Calculated properties

| formula | space group | functional | result |
|---|---|---|---|
| Ba4Ir2Ga3 | C2/m | r²SCAN | stiffness coefficient c44 23.8 GPa; stiffness coefficient c55 18.3 GPa; stiffness coefficient c66 20.0 GPa; stiffness coefficient c15 -1.6 GPa; stiffness coefficient c25 -2.2 GPa; stiffness coefficient c35 6.5 GPa |
| zirconyl sulfate (ZrO(SO4)) | C2/c | r²SCAN | stiffness coefficient c11 112 GPa; stiffness coefficient c12 60.3 GPa; stiffness coefficient c13 34.3 GPa; stiffness coefficient c22 143 GPa; stiffness coefficient c23 50.5 GPa; stiffness coefficient c33 94.9 GPa |
| BaGa | P-1 | r²SCAN | stiffness coefficient c45 -0.3 GPa; stiffness coefficient c46 -3.8 GPa; stiffness coefficient c56 6.7 GPa |
| Y4GaSbTe2 | P2/m | r2SCAN+rVV10 | stiffness coefficient c44 53.3 GPa; stiffness coefficient c55 50.2 GPa; stiffness coefficient c66 37.8 GPa; stiffness coefficient c15 -15.5 GPa; stiffness coefficient c25 21.3 GPa; stiffness coefficient c35 0.2 GPa |
| Sc3TlB | Pm-3m | r²SCAN | stiffness coefficient c11 179 GPa; stiffness coefficient c12 34.0 GPa; stiffness coefficient c44 54.4 GPa |
| Y3Mg3RhPtCu | P-6 | r²SCAN | stiffness coefficient c11 106 GPa; stiffness coefficient c12 60.7 GPa; stiffness coefficient c13 70.3 GPa; stiffness coefficient c33 101 GPa; stiffness coefficient c44 33.3 GPa |
| La2Ir3AuGa4 | P-4m2 | r²SCAN | stiffness coefficient c11 149 GPa; stiffness coefficient c12 116 GPa; stiffness coefficient c13 124 GPa; stiffness coefficient c33 179 GPa; stiffness coefficient c44 43.7 GPa; stiffness coefficient c66 9.0 GPa |
| MnAu2Zn3 | Cmmm | r²SCAN | stiffness coefficient c44 37.7 GPa; stiffness coefficient c55 56.2 GPa; stiffness coefficient c66 58.0 GPa |
| FeW(PO4)2 | P2_1/m | r2SCAN+U | stiffness coefficient c44 36.3 GPa; stiffness coefficient c55 38.5 GPa; stiffness coefficient c66 31.8 GPa; stiffness coefficient c15 1.7 GPa; stiffness coefficient c25 9.2 GPa; stiffness coefficient c35 10.6 GPa |
| Ag6SbF12 | R-3 | r²SCAN | stiffness coefficient c15 0.0 GPa |
| BaCo2(PO4)2 | P-3 | r2SCAN+U | stiffness coefficient c15 -3.0 GPa |
| AgAuTe | C2/m | r2SCAN+rVV10 | stiffness coefficient c44 27.6 GPa; stiffness coefficient c55 20.9 GPa; stiffness coefficient c66 9.7 GPa; stiffness coefficient c15 -10.0 GPa; stiffness coefficient c25 -12.8 GPa; stiffness coefficient c35 -4.6 GPa |
| ordered WTe1.5Se0.5 | P-6m2 | r2SCAN+rVV10 | stiffness coefficient c11 155 GPa; stiffness coefficient c12 29.0 GPa; stiffness coefficient c13 11.3 GPa; stiffness coefficient c33 45.9 GPa; stiffness coefficient c44 18.2 GPa |
| ScZrV2O6 | P1 | r2SCAN+U | stiffness coefficient c11 302 GPa; stiffness coefficient c12 150 GPa; stiffness coefficient c13 132 GPa; stiffness coefficient c22 293 GPa; stiffness coefficient c23 134 GPa; stiffness coefficient c33 252 GPa |
| Hf4MnFe3 | P4/mmm | r²SCAN | stiffness coefficient c11 240 GPa; stiffness coefficient c12 58.9 GPa; stiffness coefficient c13 69.2 GPa; stiffness coefficient c33 242 GPa; stiffness coefficient c44 63.8 GPa; stiffness coefficient c66 69.0 GPa |
| triiron nitride (Fe3N) | C222_1 | r²SCAN | stiffness coefficient c44 72.8 GPa; stiffness coefficient c55 100 GPa; stiffness coefficient c66 47.1 GPa |
| C30H22Br8Cd2N4O12 | P-1 | r2SCAN+rVV10 | stiffness coefficient c45 -1.1 GPa; stiffness coefficient c46 -1.9 GPa; stiffness coefficient c56 1.3 GPa |
| V2OF4 | C2/c | r2SCAN+U | stiffness coefficient c46 -18.6 GPa |
| CsRbCdPb | P2_1/m | r²SCAN | stiffness coefficient c44 10.5 GPa; stiffness coefficient c55 6.9 GPa; stiffness coefficient c66 5.4 GPa; stiffness coefficient c15 -2.9 GPa; stiffness coefficient c25 2.4 GPa; stiffness coefficient c35 1.6 GPa |
| CrCo2B4 | Immm | r²SCAN | stiffness coefficient c44 205 GPa; stiffness coefficient c55 196 GPa; stiffness coefficient c66 181 GPa |
| Hf4InC2Se | P-6m2 | r²SCAN | stiffness coefficient c11 306 GPa; stiffness coefficient c12 72.7 GPa; stiffness coefficient c13 78.6 GPa; stiffness coefficient c33 289 GPa; stiffness coefficient c44 108 GPa |
| Sr3CaNb2O9 | P2_1/c | r²SCAN | stiffness coefficient c11 207 GPa; stiffness coefficient c12 94.4 GPa; stiffness coefficient c13 83.8 GPa; stiffness coefficient c22 209 GPa; stiffness coefficient c23 87.8 GPa; stiffness coefficient c33 234 GPa |
| Ba3Si6O9N4 | P3 | r²SCAN | stiffness coefficient c11 209 GPa; stiffness coefficient c12 61.7 GPa; stiffness coefficient c13 50.8 GPa; stiffness coefficient c33 124 GPa; stiffness coefficient c44 51.5 GPa; stiffness coefficient c14 8.3 GPa |
| Ta3VRu2 | P4/mmm | r²SCAN | stiffness coefficient c11 402 GPa; stiffness coefficient c12 181 GPa; stiffness coefficient c13 167 GPa; stiffness coefficient c33 410 GPa; stiffness coefficient c44 86.3 GPa; stiffness coefficient c66 94.2 GPa |
| NH4LiBeF4 | Pna2_1 | r²SCAN | stiffness coefficient c44 14.8 GPa; stiffness coefficient c55 14.7 GPa; stiffness coefficient c66 20.6 GPa |
| Zr2RhCu | P2_1/m | r²SCAN | stiffness coefficient c11 195 GPa; stiffness coefficient c12 123 GPa; stiffness coefficient c13 110 GPa; stiffness coefficient c22 216 GPa; stiffness coefficient c23 131 GPa; stiffness coefficient c33 169 GPa |
| FeP3 | P-1 | r²SCAN | stiffness coefficient c44 145 GPa; stiffness coefficient c55 115 GPa; stiffness coefficient c66 133 GPa; stiffness coefficient c14 5.5 GPa; stiffness coefficient c15 19.5 GPa; stiffness coefficient c16 17.7 GPa |
| AuNbF10 | P-1 | r2SCAN+rVV10 | stiffness coefficient c11 36.0 GPa; stiffness coefficient c12 11.8 GPa; stiffness coefficient c13 6.8 GPa; stiffness coefficient c22 21.8 GPa; stiffness coefficient c23 6.7 GPa; stiffness coefficient c33 25.0 GPa |
| Pd6AuIn | C2/m | r²SCAN | stiffness coefficient c11 233 GPa; stiffness coefficient c12 151 GPa; stiffness coefficient c13 124 GPa; stiffness coefficient c22 208 GPa; stiffness coefficient c23 148 GPa; stiffness coefficient c33 237 GPa |
| YMnIrSi2 | I-4m2 | r²SCAN | stiffness coefficient c11 255 GPa; stiffness coefficient c12 93.1 GPa; stiffness coefficient c13 95.6 GPa; stiffness coefficient c33 261 GPa; stiffness coefficient c44 101 GPa; stiffness coefficient c66 95.9 GPa |
| Sc3RuRh2 | P4/mmm | r²SCAN | stiffness coefficient c11 259 GPa; stiffness coefficient c12 100 GPa; stiffness coefficient c13 93.1 GPa; stiffness coefficient c33 268 GPa; stiffness coefficient c44 55.7 GPa; stiffness coefficient c66 54.4 GPa |
| C6H6BBrO2 | P-1 | r2SCAN+rVV10 | stiffness coefficient c44 9.4 GPa; stiffness coefficient c55 6.6 GPa; stiffness coefficient c66 7.3 GPa; stiffness coefficient c14 1.5 GPa; stiffness coefficient c15 3.3 GPa; stiffness coefficient c16 -0.5 GPa |